Calculated properties

Within DFT (PBE), HgZnS2 in P3m1 (external pressure of 3 GPa) is found to have an electron effective mass of 0.07 m_e.

B2NP in P3m1 (+0.5% uniaxial strain along [1-100]) was studied in BLYP, where its theoretical smallest direct gap equals 1.148 eV.

Within PET-OMat-S (machine-learned potential), GeSi5 in P3m1 ((0001) plane strained biaxially by +1.5%) is found to have an energy relative to the unstrained cell of 5.717 meV/atom and a mean in-plane stress, positive in tension of 2.837 GPa.

MgZnO2 in Pmc21 ([100] axis strained by +3%, remaining dimensions unchanged) was studied in rigid-ion Morse (force field) (remark: without LO-TO splitting), where its highest zone-center phonon equals 615 cm-1.

Within r2SCAN meta-GGA, CsCl-type NiTi is found to have a formation energy of -0.34 eV/atom. In experiments on it, the formation enthalpy is -67 kJ/mol (B2).

Within PET-MAD-S 1.6 (machine-learned potential), Hf3N2O3 in Cmcm (-2.25% strain applied along the [100] axis) is found to have an energy relative to the unstrained cell of 5.075 meV/atom and a uniaxial stress, positive in tension of -5.018 GPa.

Within DFT (PBE), ZrSiC2 in P3m1 is found to have a volume of 13.5 Å³/atom.

Mn3PO7 in R3m was studied in PBE+U, where its magnetic moment equals 1.09 μB/atom.

Within DFT (PBE), NbBi in I41md (+1.6% biaxial strain in (001), no Poisson relaxation) is found to have a mean distance to the nearest neighbour of 2.918 Å, a shortest distance from Nb to its first shell of neighbours of 2.918 Å and a longest distance from Nb to its first shell of neighbours of 2.934 Å.

Within HSE06@PBE, a sheet of W2Se3Te (in-plane uniaxial ε = -3%, ⊥ shortest lattice translation) is found to have a theoretical smallest direct gap of 1.983 eV.

Within PET-OMAD-S (machine-learned potential), Ga2PAs in P-4m2 (cell parameters taken from In2PAs) is found to have a lowest optical phonon at the zone centre (negative if imaginary) of 92.44 cm⁻¹.

Within B3PW91, Cu2ScGaO4 in P-3m1 is found to have a theoretical smallest direct gap of 3.675 eV.